MoMg2O4 (space group P4122) by r2SCAN+U shifted to the HSE06 gap → index of refraction at 589 nm for light polarized perpendicular to the c-axis 2.21, nc(589 nm) 2.03